Task: estimate the PET-OMat-S (machine-learned potential) result for W2P (I4/mcm, #140).
Answer: volume 14.5 A^3/atom

Task: estimate the PET-OMAD-S (machine-learned potential) result for HfTi3CN3 (Pm-3m, #221).
Answer: Hill shear modulus 168.2 GPa, Young's modulus (Voigt–Reuss–Hill average) 412.5 GPa, C11 562.0 GPa, C12 95.44 GPa, C44 134.8 GPa and VRH Poisson's ratio 0.226